Computed values

Task: estimate the TASK result for the Cr-Nb-Zn compound CrNbZn4 (F-43m, #216).
Answer: magnetization M 0.2 μ_B/atom